Relaxed structures from a DFT study of iPrOH adsorbed on a free monolayer of WS2

They can include metastable forms and reference structures, such as a clean host or a free molecule. Learned potentials proposed many of the starting structures, and made any amorphous part.

A slab (C3H8OS32W16), relaxed in r2SCAN+rVV10 with the first atom held:
60
Lattice="12.6823 0 0 -6.3411 10.9832 0 0 0 24" pbc="T T F"
S 1.585 0.915 5
S 4.756 0.915 5
S 7.927 0.915 5
S 11.098 0.915 4.998
S 0 3.66 4.997
S 3.173 3.66 4.998
S 6.342 3.66 5
S 9.513 3.661 5.001
S -1.584 6.407 4.999
S 1.586 6.408 4.997
S 4.757 6.406 4.999
S 7.927 6.407 4.999
S -3.17 9.154 5
S 0.001 9.154 4.999
S 3.17 9.152 4.998
S 6.343 9.152 4.999
W 0 1.83 6.562
W 3.17 1.83 6.562
W 6.342 1.831 6.563
W 9.514 1.828 6.561
W -1.582 4.577 6.562
W 1.586 4.576 6.557
W 4.756 4.576 6.562
W 7.926 4.577 6.561
W -3.17 7.323 6.561
W 0.002 7.323 6.56
W 3.171 7.322 6.561
W 6.342 7.322 6.562
W -4.756 10.068 6.562
W -1.585 10.068 6.562
W 1.586 10.067 6.562
W 4.756 10.067 6.559
S 1.584 0.916 8.126
S 4.756 0.915 8.125
S 7.928 0.915 8.125
S 11.099 0.912 8.123
S 0.005 3.66 8.121
S 3.169 3.662 8.123
S 6.341 3.661 8.125
S 9.512 3.661 8.122
S -1.584 6.41 8.121
S 1.585 6.405 8.123
S 4.756 6.407 8.124
S 7.928 6.407 8.124
S -3.17 9.153 8.124
S 0.001 9.152 8.124
S 3.172 9.152 8.123
S 6.341 9.153 8.124
H -1.491 4.675 10.348
H 10.332 2.501 10.645
O -1.461 2.696 10.958
H 0.742 4.02 11.189
C -1.406 4.091 11.277
H 9.171 4.283 11.73
C -0.041 4.337 11.881
H 0.096 5.397 12.099
C -2.544 4.485 12.2
H -2.503 5.551 12.431
H 0.07 3.77 12.807
H 10.194 3.921 13.133

A slab (C3H8OS32W16), relaxed in r2SCAN+rVV10 with the first atom held:
60
Lattice="12.6823 0 0 -6.3411 10.9832 0 0 0 24" pbc="T T F"
S 1.585 0.915 5
S 4.756 0.915 4.998
S 7.925 0.915 4.998
S 11.097 0.915 4.996
S 0 3.661 4.999
S 3.17 3.661 4.999
S 6.341 3.661 4.999
S 9.511 3.662 4.997
S -1.584 6.406 4.998
S 1.585 6.406 5
S 4.754 6.406 4.997
S 7.927 6.406 4.996
S -3.171 9.152 4.997
S 0.001 9.152 4.999
S 3.17 9.152 4.998
S 6.341 9.154 4.995
W -0.003 1.83 6.56
W 3.171 1.831 6.561
W 6.341 1.83 6.561
W 9.511 1.831 6.558
W -1.586 4.576 6.561
W 1.585 4.576 6.562
W 4.756 4.576 6.561
W 7.926 4.577 6.56
W -3.171 7.321 6.559
W 0 7.322 6.561
W 3.171 7.323 6.561
W 6.341 7.322 6.556
W -4.757 10.066 6.561
W -1.585 10.068 6.56
W 1.586 10.068 6.561
W 4.756 10.068 6.56
S 1.585 0.915 8.122
S 4.756 0.915 8.124
S 7.927 0.916 8.122
S 11.093 0.915 8.121
S -0.001 3.66 8.124
S 3.171 3.661 8.124
S 6.341 3.661 8.123
S 9.511 3.66 8.122
S -1.586 6.407 8.123
S 1.586 6.407 8.124
S 4.758 6.409 8.122
S 7.925 6.409 8.122
S 6.338 9.149 8.118
S -3.169 9.15 8.12
S 0 9.153 8.123
S 3.172 9.153 8.124
H -4.733 9.945 10.356
H 0.117 0.756 10.67
O 6.189 10.859 10.954
H 6.268 8.285 11.098
C -5.309 10.121 11.278
H 2.208 0.868 11.828
C 6.91 8.788 11.822
H 7.764 8.145 12.036
C -4.438 10.891 12.253
H -3.531 10.33 12.487
H 6.34 8.935 12.742
H 1.359 0.097 13.18

A slab (C3H8OS32W16), relaxed in r2SCAN+rVV10 with the first atom held:
60
Lattice="12.6823 0 0 -6.3411 10.9832 0 0 0 24" pbc="T T F"
S 1.585 0.915 5
S 4.753 0.914 5.004
S 7.924 0.914 5.005
S 11.094 0.913 5.003
S -0.001 3.66 5.004
S 3.168 3.659 5.002
S 6.339 3.659 5.003
S 9.508 3.659 5.003
S -1.587 6.406 5.002
S 1.583 6.405 5.004
S 4.753 6.406 5.002
S 7.924 6.405 5.003
S -3.171 9.15 5.002
S -0.002 9.152 5.004
S 3.168 9.152 5.003
S 6.338 9.15 5.001
W -0.001 1.827 6.563
W 3.168 1.829 6.567
W 6.338 1.829 6.567
W 9.509 1.829 6.566
W -1.589 4.575 6.564
W 1.586 4.575 6.567
W 4.753 4.575 6.564
W 7.924 4.575 6.566
W -3.173 7.321 6.565
W -0.003 7.321 6.565
W 3.169 7.321 6.565
W 6.339 7.32 6.565
W -4.758 10.066 6.561
W -1.588 10.067 6.566
W 1.583 10.066 6.566
W 4.754 10.066 6.565
S 1.584 0.909 8.124
S 4.752 0.914 8.13
S 7.924 0.914 8.129
S 11.096 0.914 8.128
S -0.005 3.659 8.124
S 3.172 3.659 8.128
S 6.337 3.66 8.128
S 9.509 3.66 8.128
S -1.588 6.405 8.128
S 1.583 6.408 8.127
S 4.753 6.404 8.128
S 7.924 6.406 8.127
S -3.174 9.152 8.126
S -0.003 9.151 8.128
S 3.169 9.151 8.128
S 6.34 9.151 8.126
H 1.57 4.613 10.373
H 0.779 2.39 10.585
O 1.647 2.621 10.934
C 1.623 4.007 11.291
H 3.773 4.026 11.333
H -0.512 4.097 11.616
C 2.937 4.292 11.984
C 0.414 4.324 12.151
H 3.016 5.35 12.236
H 0.393 5.384 12.416
H 3.015 3.704 12.9
H 0.437 3.734 13.07

A slab (C3H8OS32W16), relaxed in r2SCAN+rVV10 with the first atom held:
60
Lattice="12.6823 0 0 -6.3411 10.9832 0 0 0 24" pbc="T T F"
S 1.585 0.915 5
S 4.754 0.913 4.996
S 7.925 0.913 4.997
S 11.094 0.913 4.997
S -0.002 3.661 4.997
S 3.169 3.659 4.998
S 6.339 3.66 4.998
S 9.509 3.66 4.998
S -1.587 6.405 4.997
S 1.584 6.406 4.998
S 4.754 6.406 4.998
S 7.924 6.405 4.997
S -3.172 9.151 4.995
S -0.001 9.151 4.997
S 3.169 9.151 4.999
S 6.34 9.151 4.998
W -0.005 1.831 6.559
W 3.173 1.83 6.562
W 6.34 1.828 6.558
W 9.51 1.829 6.56
W -1.588 4.575 6.56
W 1.583 4.575 6.559
W 4.754 4.575 6.56
W 7.924 4.575 6.56
W -3.173 7.321 6.558
W -0.002 7.321 6.56
W 3.169 7.321 6.561
W 6.34 7.32 6.561
W -4.756 10.064 6.559
W -1.587 10.065 6.559
W 1.583 10.066 6.56
W 4.755 10.067 6.561
S 1.581 0.916 8.116
S 4.759 0.909 8.121
S 7.924 0.914 8.122
S 11.095 0.914 8.123
S -0.003 3.661 8.122
S 3.168 3.663 8.122
S 6.339 3.658 8.123
S 9.51 3.66 8.123
S -1.588 6.406 8.122
S 1.583 6.406 8.123
S 4.755 6.406 8.123
S 7.926 6.405 8.123
S -3.17 9.149 8.122
S -0.003 9.151 8.123
S 3.169 9.151 8.123
S 6.34 9.151 8.123
H 3.592 1.939 10.428
H 2.228 0.01 10.5
O 3.034 0.038 11.028
H 1.234 2.057 11.197
C 3.293 1.409 11.346
H 5.312 0.883 11.866
C 2.059 2.084 11.916
H 2.264 3.132 12.144
C 4.463 1.409 12.305
H 4.768 2.43 12.539
H 1.738 1.582 12.831
H 4.188 0.901 13.232
